YSc2Ga (#123) | r2SCAN meta-GGA | yttrium site moment 0.09 μ_B | scandium site moment 0.08 μ_B
Hf3Pd12Zn (#123) | r2SCAN meta-GGA | formation energy from the elements -0.77 eV atom⁻¹
Mg2Ni2Ta2O9 (P-3c1) | r²SCAN+U | effective mass of electrons 7.70 m_0
Sr5Ge3F (#140) | r2SCAN meta-GGA | formation energy from the elements -1.27 eV atom⁻¹
CaPd3F9 (#9) | r2SCAN meta-GGA | magnetic moment 0.00 μ_B/atom
CuHF3 (#14) | HSE06 hybrid DFT | calculated direct band gap 5.09 eV
YPd9Ag2 (#123) | r2SCAN meta-GGA | Re(ε) at 633 nm -8.3 | absorptive part ε_2 of the complex permittivity for 633 nm light 17
Tl2BaTcBr8 (#10) | r²SCAN+rVV10 | abs(m_spin) on Tc (SOC) 2.06 μ_B
SrPd4Au2 (I4/mmm) | r2SCAN meta-GGA | ρλ product along the least favorable axis 26.0 ×10⁻¹⁶ Ω m²
La2Mg4NiAg (#38) | r2SCAN meta-GGA | Re(ε) at 633 nm -10 | absorptive part ε_2 of the complex permittivity for 633 nm light 24
Zr3Pd4Ge2Si2 (#71) | r2SCAN meta-GGA | N_4d(E_F) of Zr in states/(eV·Zr atom) 0.24 | N_4d(E_F) of Pd in states/(eV·Pd atom) 0.11 | N_4s(E_F) of Ge in states/(eV·Ge atom) 0.003 | N_4p(E_F) of Ge in states/(eV·Ge atom) 0.042 | N_3p(E_F) of Si in states/(eV·Si atom) 0.16
FeCr(PO4)2 (P21/m) | r²SCAN+U | band gap pressure coefficient -4.3 meV/GPa | calculated volume deformation potential of the band gap a_V 0.33 eV | calculated volume deformation potential of the minimum direct band gap 0.37 eV | slope of ln(magnetic moment) vs. ln(volume) 0.05 | modulus of hydrostatic compression 75.8 GPa
Hf2Rh4Pt2B (I4/mmm) | r2SCAN meta-GGA | N_5d(E_F) of Hf in states/(eV·Hf atom) 0.061 | N_4d(E_F) of Rh in states/(eV·Rh atom) 0.86 | N_5d(E_F) of Pt in states/(eV·Pt atom) 0.55 | N_2p(E_F) of B in states/(eV·B atom) 0.060
YbCuPb (P63/mmc) | r2SCAN meta-GGA | density of states at the Fermi energy 0.80 per eV per atom
Y2CoPt4Ge3 (#115) | r2SCAN meta-GGA | cobalt site moment 2.05 μ_B
Ra2VSe4 (#11) | r²SCAN+rVV10 | formation energy from the elements -1.69 eV atom⁻¹
BaCuZn2 (#160) | r2SCAN meta-GGA | elastic constant C11 103 GPa | elastic constant C12 38.3 GPa | elastic constant C13 19.1 GPa | elastic constant C33 77.7 GPa | elastic constant C44 2.9 GPa | elastic constant C14 -0.5 GPa
KMgScS3 (#11) | r²SCAN+rVV10 | volume per atom 24.3 Å3/atom
BaVF6 (C2/m) | r²SCAN+U | V–F nearest-neighbor distance 1.84 Å | Ba–F nearest-neighbor distance 2.76 Å
Rh5Pt (#38) | r2SCAN meta-GGA | formation energy from the elements 0.05 eV atom⁻¹
RaAs3 (C2/m) | r²SCAN+rVV10 | Re(ε) at 633 nm 14 | absorptive part ε_2 of the complex permittivity for 633 nm light 6.0
K2Mo2O5(C2O4)2·2H2O (#14) | r²SCAN+U+rVV10 | modulus of rigidity 14.3 GPa | modulus of elasticity 36.1 GPa | Poisson's ratio (μ) 0.27 | density 2.77 g/cm3 | modulus of hydrostatic compression 23.7 GPa | A_U 1.3
AuIrSe4 (#10) | r2SCAN meta-GGA | modulus of rigidity 38.0 GPa | modulus of elasticity 92.4 GPa | Poisson's ratio (μ) 0.21 | density 8.82 g/cm3 | modulus of hydrostatic compression 49.0 GPa | A_U 1.0
CoPd8 (I4/mmm) | r2SCAN meta-GGA | occupation n_3d per Co atom 7.5 | mean energy of the filled cobalt 3d states measured from the Fermi level -2.74 eV | occupation n_4d per Pd atom 9.3 | mean energy of the filled palladium 4d states measured from the Fermi level -2.66 eV
SrYAgSeS2 (Cmcm) | r2SCAN meta-GGA | average net Bader charge per Ag atom 0.14 e | average net Bader charge per Sr atom 1.56 e | average net Bader charge per Y atom 2.01 e | average net Bader charge per Se atom -1.15 e | average net Bader charge per S atom -1.28 e
CoScCl6 (#5) | r²SCAN+U+rVV10 | magnetic moment 0.00 μ_B/atom
Ac3AuO6 (#10) | HSE06 hybrid DFT | calculated band-gap energy 3.32 eV
PdSe2S4Br2 (#2) | r²SCAN+rVV10 | average volume of palladium atoms by Bader partitioning 19.2 Å^3 | average volume of selenium atoms by Bader partitioning 21.9 Å^3 | average volume of sulfur atoms by Bader partitioning 24.8 Å^3 | average volume of bromine atoms by Bader partitioning 32.9 Å^3
Mg3Mn4O7 (Immm) | r²SCAN+U | B/G 1.82 | longitudinal wave speed c_L 7.74 km/s | transverse sound velocity 4.36 km/s | mean acoustic wave velocity 4.85 km/s | characteristic Debye temperature Θ 664 K | amorphous limit of the lattice thermal conductivity 1.9 W/(m K)
C12H22CdCl2N4S2 (#2) | r²SCAN+rVV10 | ΔE(VB1–VB2) 0.18 eV
scandium tellurate (#136) | r2SCAN meta-GGA | volume per atom 11.8 Å3/atom
YFe4As2 (P42/mnm) | r2SCAN meta-GGA | volume per atom 15.2 Å3/atom